DFT (r2SCAN) gives rhombohedral Ti2Pd2GeSi [#160] ((0001) biaxial strain, ε = -1.2%) a V/N of 16.7 Å^3/atom.
PET-OMat-S (machine-learned potential) predicts that In4N3As [P3m1] (-2.4% uniaxial strain along [0001]) has a V/N of 18.7 Å^3/atom.
GFN1-xTB (tight binding) predicts that tetragonal GeSi4 [#119] (at 0.5 GPa) has a V/N of 22.3 Å^3/atom.
PET-MAD-S 1.6+D3(BJ) (machine-learned potential) gives rhombohedral Mg3ZnO4 [#166] (-1.6% strain applied along the [1-100] axis) a V/N of 9.2 Å^3/atom.
BLYP+D3 predicts that α-O [C2/m] (at 4.5 GPa) has a V/N of 13.1 Å^3/atom.
r²SCAN-L gives Pt2AgSn [Fm-3m] a V/N of 17.3 Å^3/atom.
HISS predicts that tetragonal Zn2Cu [#129] ((001) biaxial strain, ε = -1.2%) has a V/N of 13.6 Å^3/atom.
DFT (PBEsol) gives orthorhombic MoAl [#51] a V/N of 15.0 Å^3/atom.
r²SCAN+rVV10 gives rhombohedral HgBe3S2Te2 [#160] a V/N of 21.2 Å^3/atom.
hybrid DFT (HSE06) predicts that tetragonal RhGa2 [#140] (remark: doubtful) has a V/N of 16.9 Å^3/atom.
DFT (PBEsol) predicts that tetragonal Ba4Hf3O10 [#139] has a V/N of 15.2 Å^3/atom.
SCAN gives orthorhombic Nb2TaMo [#35] a V/N of 17.2 Å^3/atom.
hybrid DFT (HSE06) predicts that CaTiIr2Ge [I-4m2] has a V/N of 18.4 Å^3/atom.
PET-OMAD-S (machine-learned potential) predicts that orthorhombic In2Al2AsSb3 [#25] has a V/N of 30.0 Å^3/atom.
DFT (r2SCAN) gives CrC [Cmcm] a V/N of 8.0 Å^3/atom.
DFT-LDA gives monoclinic HfZrBr8 [#3] a V/N of 27.8 Å^3/atom.